DFT results

crystal	space group	functional	result
AgNaTe	P4/nmm, No. 129	PBEsol	C13 24.38 GPa; C33 49.57 GPa; C44 11.04 GPa; VRH Poisson's ratio 0.327; aggregate compressional wave velocity V_P 2.953 km/s; isotropic aggregate V_S 1.496 km/s
ScCuOTe	P4/nmm	PBEsol	C13 53.78 GPa; C33 137.6 GPa; C44 25.72 GPa; VRH Poisson's ratio 0.311; aggregate compressional wave velocity V_P 4.738 km/s; isotropic aggregate V_S 2.480 km/s
AlB4N5	I-4	PBEsol	C13 198.8 GPa; C33 615.7 GPa; C44 328.9 GPa; VRH Poisson's ratio 0.182; empirically predicted hardness H_V 40.56 GPa; aggregate compressional wave velocity V_P 14.08 km/s
Al4Ga3P3As4	R3m, No. 160	PBEsol	C13 39.10 GPa; C33 153.4 GPa; C44 38.49 GPa; VRH Poisson's ratio 0.260; empirically predicted hardness H_V 6.648 GPa; aggregate compressional wave velocity V_P 5.916 km/s
CdPb2S3	P-3m1, No. 164	PBEsol	C13 52.86 GPa; C33 94.88 GPa; C44 33.91 GPa; VRH Poisson's ratio 0.326; aggregate compressional wave velocity V_P 3.749 km/s; isotropic aggregate V_S 1.904 km/s
Li2LaInO4	I-42m	GAM	C13 44.81 GPa; C33 59.79 GPa; C44 29.77 GPa; VRH Poisson's ratio 0.311; aggregate compressional wave velocity V_P 4.598 km/s; isotropic aggregate V_S 2.409 km/s
AlGa2B2P5	R3m, No. 160	PBEsol	C13 51.58 GPa; C33 252.7 GPa; C44 56.15 GPa; VRH Poisson's ratio 0.239; empirically predicted hardness H_V 9.924 GPa; aggregate compressional wave velocity V_P 7.482 km/s
ordered Hg0.2Mg0.8S	I-4m2, No. 119	HSE06	C13 51.92 GPa; C33 71.18 GPa; C44 30.08 GPa; VRH Poisson's ratio 0.347; aggregate compressional wave velocity V_P 5.141 km/s; isotropic aggregate V_S 2.486 km/s